[r2SCAN] Ag9InSn2 in P-6m2, +3% biaxial strain in the (0001) plane: lattice strain Δd/d0 of the (0001) planes = -2.660 %
[HSE06] GaBPAs in No. 160, ε_biax = -1.2% in the (0001) plane: lattice strain Δd/d0 of the (0001) planes = 0.383 %
[HSE06+D3] As2S2Se in R3m, +1% biaxial strain in the (0001) plane: lattice strain Δd/d0 of the (0001) planes = -0.796 %
[r²SCAN+D3(BJ)] ZrSnPt3Se10 in P3m1, +0.8% biaxial strain in the (0001) plane: lattice strain Δd/d0 of the (0001) planes = -1.055 %
[PBEsol] Ni5Cu in P-6m2, +0.75% biaxial strain in the (0001) plane: lattice strain Δd/d0 of the (0001) planes = -0.525 %
[r2SCAN] Sr2PtCu in No. 194, ε_biax = +3% in the (0001) plane (remark: doubtful): lattice strain Δd/d0 of the (0001) planes = -1.371 %
[PBEsol] 2H-copper(I) chromite, ε_biax = -1.5% in the (0001) plane: lattice strain Δd/d0 of the (0001) planes = 0.889 %
[PBEsol] CoPt in No. 164, ε_biax = -0.5% in the (0001) plane: lattice strain Δd/d0 of the (0001) planes = 0.390 %
[r2SCAN] TaNbMo12 in R-3, +1.5% biaxial strain in the (0001) plane: lattice strain Δd/d0 of the (0001) planes = -1.436 %
[r²SCAN+D3(BJ)] HfZrTaSe6 in P3m1, -0.5% biaxial strain in the (0001) plane: lattice strain Δd/d0 of the (0001) planes = 0.219 %
[r²SCAN+rVV10] HfPt2Se5Te in No. 156, ε_biax = -1.5% in the (0001) plane: lattice strain Δd/d0 of the (0001) planes = 2.251 %
[r²SCAN+D3(BJ)] TiPt2SSe5 in No. 156, ε_biax = +2% in the (0001) plane: lattice strain Δd/d0 of the (0001) planes = -3.027 %
[r²SCAN+D3(BJ)] 1T-HfTe2 in P-3m1, -3.6% biaxial strain in the (0001) plane: lattice strain Δd/d0 of the (0001) planes = 1.744 %
[r2SCAN] Y2Ru3Cu in No. 166, ε_biax = +2.4% in the (0001) plane: lattice strain Δd/d0 of the (0001) planes = -2.168 %
[HSE06+D3] Sb4TeSe3Cl4 in No. 156, ε_biax = -1.6% in the (0001) plane: lattice strain Δd/d0 of the (0001) planes = 1.295 %
[r2SCAN] Ta2Nb2SiC2 in No. 160, ε_biax = -1.2% in the (0001) plane: lattice strain Δd/d0 of the (0001) planes = 1.279 %